DFT results

When the gas-phase dissociative ionization e⁻ + TaMeCl2 → TaMeCl + Cl⁺ + 2 e⁻ is calculated with ωB97M-V//ωB97X-D3(BJ) (remark: not checked against measurements; a ground state's spin is unsure), the 0 K thermochemical threshold energy is 18.14 eV.